{"formula": "(001)-oriented NbTaCu6S8 surface", "sg": "P-4m2, no. 115", "case": "outermost layer a half-occupied layer of Cu, subsurface 4 S, from the bulk band edges", "xc": "HSE06", "E_vac − E_VBM [eV]": 5.25}
{"formula": "(100)-oriented Pt5Co4 surface", "sg": "I4/mmm, no. 139", "case": "outermost layer a half-occupied layer of Co2Pt, subsurface 3 Pt", "xc": "r²SCAN", "WF [eV]": 4.91}
{"formula": "ordered CdTe0.25Se0.75", "sg": "Pmm2, no. 25", "case": "lithium substituting for cadmium, Wyckoff 1b, (x, y, z) = (0, 0.5, 0.04)", "xc": "HSE06", "(0/-) level relative to the valence band maximum [eV]": 0.05, "(0/-) level's depth below the conduction band minimum [eV]": 1.23}
{"formula": "orthorhombic SrSnO3", "sg": "Pnma", "case": "N on O's site, site 8d at 0.22 0.54 0.72, in the growth that favours it most", "xc": "r²SCAN with HSE06 band edges", "formation energy in the +1 charge state with the Fermi level at the valence band maximum [eV]": 1.59, "formation energy in the 0 charge state with the Fermi level at the valence band maximum [eV]": 2.96, "formation energy in the -1 charge state with the Fermi level at the valence band maximum [eV]": 5.39}
{"formula": "(001)-oriented Ni2ZrSi2 surface", "sg": "I4/mmm, no. 139", "case": "outermost layer a half-occupied layer of Zr, subsurface Si", "xc": "r²SCAN", "WF [eV]": 3.41}
{"formula": "(001)-oriented ReOF4 surface", "sg": "C2/c, no. 15", "case": "outermost layer F (out of ReF2), subsurface O, F, Re, 2 F, F, F, ReF (out of ReF2), F, O, O, F, ReF2, O, F, F, Re, F, 2 F, 2 F, F, Re, F, F, O, ReF2 and F", "xc": "r²SCAN+rVV10", "E_surf [J/m^2]": 0.22}
{"formula": "RuBi3O7", "sg": "C2221, no. 20", "xc": "r²SCAN", "nearest-neighbour bond length d(Ru–O) [angstrom]": 1.92, "nearest-neighbour bond length d(Bi–O) [angstrom]": 2.26}
{"formula": "Ca2Sb2S5", "sg": "P21/c, no. 14", "case": "hydrogen interstitial", "xc": "HSE06", "(+/-) level relative to the valence band maximum [eV]": 1.37, "(+/-) level's depth below the conduction band minimum [eV]": 0.77}
{"formula": "diamond cubic Si", "sg": "Fd-3m", "case": "As on Si's site next to Sb on Si's site", "xc": "r²SCAN", "(2+/+) level relative to the valence band maximum [eV]": 0.47, "(+/0) level relative to the valence band maximum [eV]": 0.67}
{"formula": "molybdenite (MoS2)", "sg": "P63/mmc, no. 194", "case": "carbon–fluorine defect pair (C_S–F_S)", "xc": "HSE06", "pairing energy for C_S^{0} + F_S^{0} -> (C_S–F_S)^{0} (positive if bound) [eV]": 0.69, "pairing energy for C_S^{-} + F_S^{0} -> (C_S–F_S)^{-} (positive if bound) [eV]": 0.91, "pairing energy for C_S^{-} + F_S^{-} -> (C_S–F_S)^{2-} (positive if bound) [eV]": 0.90}
{"formula": "InGaAs2", "sg": "I-42d", "case": "As vacancy", "xc": "DD-RSH-CAM", "(+/0) level relative to the valence band maximum [eV]": 0.99, "(+/0) level's depth below the conduction band minimum [eV]": 0.00}
{"formula": "ordered SrSe0.2S0.8", "sg": "C2/m, no. 12", "case": "fluorine substituting for sulfur, 4i Wyckoff site with reduced coordinates (0.2, 0, 0.3)", "xc": "HSE06", "remark": "further charges may be stable", "(+/0) level relative to the valence band maximum [eV]": 3.24, "(+/0) level's depth below the conduction band minimum [eV]": 0.05}